With r²SCAN+D3(BJ), we obtain for WMo3S6Se2 [#8] a hole mass (harmonic mean over directions) of 0.777 m_e.

With PBEsol, we obtain for NaGaP2S7 [#5] a hole mass (harmonic mean over directions) of 2.652 m_e.

With WC, we obtain for Y2InGaO6 [#146] (8 GPa) (remark: doubtful) a hole mass (harmonic mean over directions) of 2.721 m_e.

With PBEsol, we obtain for BaSrHf2O6 [#65] a hole mass (harmonic mean over directions) of 1.196 m_e, a shear modulus (Hill average) of 103.1 GPa, a Young's modulus (Hill average) of 256.3 GPa, a Poisson's ratio (Hill average) of 0.243 and a longitudinal speed of sound in a polycrystal of 6.131 km/s.

Calculations on an isolated sheet of As (uniaxial strain of +2% in the sheet plane, transverse to the shortest primitive vector) with revTPSS yield a hole mass (harmonic mean over directions) of 0.135 m_e, an energy relative to the unstrained cell of 0.602 meV/atom and a uniaxial stress, positive in tension of 0.242 N/m.

With PBE, we obtain for YInN2 [#8] (remark: doubtful) a hole mass (harmonic mean over directions) of 0.762 m_e.

With LDA, we obtain for GaBAl4N6 [#8] a hole mass (harmonic mean over directions) of 0.791 m_e.

Calculations on stishovite (SiO2) [P42/mnm] with PBE yield a hole mass (harmonic mean over directions) of 1.258 m_e.

With PBE+D3(BJ), we obtain for CaMgCd2Cl8 [#10] (shear strain of +1.12% between the [010] and [100] directions) (remark: doubtful) a hole mass (harmonic mean over directions) of 1.642 m_e.

Calculations on ordered Ge0.75Si0.25O2 [#65] with AM05 yield a hole mass (harmonic mean over directions) of 1.341 m_e.

With PBE+D3(BJ), we obtain for InGa3Se3S [#156] (+1.5% [0001] uniaxial strain) a hole mass (harmonic mean over directions) of 0.270 m_e.

Calculations on KMgAs [#129] with r2SCAN (remark: doubtful) yield a hole mass (harmonic mean over directions) of 0.689 m_e.

Calculations on MgCd2HgTe4 [#8] (uniaxially strained by +2.4% along [001], zero transverse strain) with PBE+D3(BJ) yield a hole mass (harmonic mean over directions) of 0.172 m_e.

Calculations on Mg2Zn3O5 [Imm2] (+0.5% biaxial strain in the (001) plane) with r2SCAN yield a hole mass (harmonic mean over directions) of 1.275 m_e, an energy relative to the unstrained cell of 0.231 meV/atom and a mean in-plane stress, positive in tension of 0.508 GPa.

With PBE, we obtain for Si6GeC5 [#157] (-1% (0001) biaxial strain) a hole mass (harmonic mean over directions) of 0.540 m_e, an energy relative to the unstrained cell of 3.975 meV/atom and a mean in-plane stress, positive in tension of -4.831 GPa.

With PBE, we obtain for thortveitite-type In2Ge2O7 [C2/m] a hole mass (harmonic mean over directions) of 1.283 m_e.

With LDA, we obtain for Pb2ZrTiO6 [#107] (-0.8% (001) biaxial strain) a hole mass (harmonic mean over directions) of 0.493 m_e.

With SCAN, we obtain for MnO [R-3m] (+2% uniaxial strain along [11-20], other dimensions held) a hole mass (harmonic mean over directions) of 0.840 m_e and a largest spin moment on one atom of 4.443 μB. Experiment gives unstrained MnO (NaCl type, rhombohedrally distorted, R-3m) an ordered moment of 4.7 μB (for Mn).

Calculations on an isolated sheet of SnSe2 (biaxially strained in plane by +3%) with r2SCAN (remark: doubtful) yield a hole mass (harmonic mean over directions) of 0.432 m_e.

Calculations on Ge3Si3N8 [P-6] (-2% biaxial strain in the (0001) plane) with PBE yield a hole mass (harmonic mean over directions) of 1.268 m_e, an energy relative to the unstrained cell of 13.03 meV/atom and a mean in-plane stress, positive in tension of -9.093 GPa.

With r2SCAN, we obtain for NaNbN2 [#166] (+2% (0001) biaxial strain) a hole mass (harmonic mean over directions) of 0.336 m_e, an energy relative to the unstrained cell of 13.85 meV/atom and a mean in-plane stress, positive in tension of 9.207 GPa.

With PBE+D3(BJ), we obtain for Janus SnSSe [P3m1] a hole mass (harmonic mean over directions) of 0.691 m_e, a shear modulus (Hill average) of 21.68 GPa, a Young's modulus (Hill average) of 54.07 GPa, an elastic constant C11 of 114.5 GPa and an elastic constant C12 of 30.96 GPa.

Calculations on KBiHf2O6 [#121] with PBEsol yield a hole mass (harmonic mean over directions) of 1.496 m_e.

Calculations on Cd2ZnSe3 [#119] (+1% (001) biaxial strain) with PBE yield a hole mass (harmonic mean over directions) of 0.170 m_e, an energy relative to the unstrained cell of 0.704 meV/atom and a mean in-plane stress, positive in tension of 0.487 GPa.